- WTe2/PtTeSe heterobilayer: r²SCAN+rVV10 with HSE06 band edges (remark: this method failed a lab check: barrier for holes) valence-band edge of PtTeSe above that of WTe2 -0.666 eV
- HfO2(010) (Pbca) with a CsCuO(100) overlayer, fit 2: r²SCAN+rVV10 interfacial work of separation 1.18 J m-2, minimum atom–atom distance between film and substrate 2.00 Å, interfacial dipole -2.41 eV
- ScAl3(111) with a hexagonal Co(0001) overlayer, fit 3: r²SCAN+rVV10 interfacial work of separation 3.54 J m-2, minimum atom–atom distance between film and substrate 2.35 Å, contact potential 0.628 eV
- LuNbO4(010)/TaON(100) interface: r²SCAN+rVV10 with HSE06 band edges valence-band edge of LuNbO4 above that of TaON -1.65 eV, conduction-band edge of LuNbO4 above that of TaON 0.471 eV
- In2S3(001) with a Pt(111) overlayer, fit 2: r²SCAN+rVV10 (remark: this method failed a lab check: work of separation) interfacial work of separation 1.43 J m-2
- HfC/CdS(000-1) Schottky contact: r²SCAN with HSE06 band edges (remark: this method failed a lab check: a barrier's change between two contacts on one III–V crystal; this method failed a lab check: a barrier's change between two nitrides or other such compounds on Si or Ge) electron barrier height 0.205 eV, hole barrier height 1.96 eV
- TaN/GaAs(110) Schottky contact: r²SCAN with HSE06 band edges (remark: this method failed a lab check: a barrier's change between two contacts on one III–V crystal; this method failed a lab check: a barrier's change between two nitrides or other such compounds on Si or Ge) electron barrier height 0.757 eV, hole barrier height 0.468 eV
- BP(110) with a HgCdO2(11-1) overlayer: r²SCAN+rVV10 interfacial work of separation 1.76 J m-2, minimum atom–atom distance between film and substrate 1.44 Å, interfacial dipole -1.30 eV
- Si2CN4(100)/cubic CdSe(110) interface: r²SCAN+rVV10 with HSE06 band edges valence-band edge of Si2CN4 above that of CdSe -1.40 eV, conduction-band edge of Si2CN4 above that of CdSe 2.98 eV
- BaSi2O5(100) with a TiAl3(101) overlayer: r²SCAN+rVV10 (remark: this method failed a lab check: work of separation) interfacial work of separation 0.610 J m-2
- MoN(0001) with an Au(001) overlayer: r²SCAN+rVV10 interfacial work of separation 1.99 J m-2, work of adhesion (capped at twice the metal surface energy) 1.99 J m-2, wetting angle 64.5 deg, interfacial separation 1.53 Å
- YOF(0001) with a Ni2Si(001) overlayer, fit 2: r²SCAN+rVV10 (remark: this method failed a lab check: work of separation) interfacial work of separation 0.540 J m-2